Computed values

We ran HSE06 on the Bi$_{4}$AuPd(010) surface [P2$_{1}$/c] (6.8 Å film) and found that its work function is 4.16 eV. When the Sn$_{3}$Pd$_{2}$Ca$_{3}$(010) surface [C2/m] (6.9 Å film) is calculated with HSE12s, the work function is 3.81 eV. When the (010) surface of ZrSb [Cmcm] (10.4 Å film) is calculated with LDA, the work function is 4.76 eV. We ran HSE06 on the Zn$_{2}$Ir$_{3}$Y$_{3}$Mg(010) surface [Amm2] (12.2 Å film) and found that its work function is 2.95 eV. We ran mTASK on the NbTi$_{2}$Mg(110) surface [P4/mmm] (11.7 Å film) (remark: doubtful: the run may have ended in a false, metastable or unconverged electronic or spin state) and found that its work function is 3.81 eV. We ran r²SCAN on the (001) surface of V11Pt [Immm] (18.7 Å film) and found that its work function is 4.79 eV. When the Ga$_{2}$Nb$_{3}$C(001) surface [P4$_{1}$32] (8.8 Å film) is calculated with WC, the work function is 3.93 eV. We ran r²SCAN on the Sn$_{2}$Al$_{2}$GaRhSc$_{3}$(010) surface [Amm2] (12.0 Å film) and found that its work function is 3.75 eV. When a (010)-oriented slab of Zn$_{5}$Pd (about 12 Å thick, with In for the outermost Zn) is calculated with OFR2, the work function is 3.71 eV. When the Fe$_{4}$MoHf$_{5}$(110) surface [P4/mmm] (8.8 Å film) is calculated with r²SCAN, the work function is 4.52 eV. When the Cu$_{8}$Ag(10-11) surface [R-3] (11.3 Å film) is calculated with HSE06, the work function is 4.15 eV. When a (0001)-oriented slab of Au$_{4}$Nb (about 12 Å thick ({111} on the underlying cubic axes), with Ni for the outermost Au) is calculated with WC, the work function is 4.93 eV.